With ωB97M-V//ωB97X-D3(BJ), we obtain for gaseous W(CO)4(NMe3) (name: tetracarbonyl(trimethylamine)tungsten) a r<sub>rms</sub> (added-electron orbital, anion at its optimized geometry) of 2.2 Å.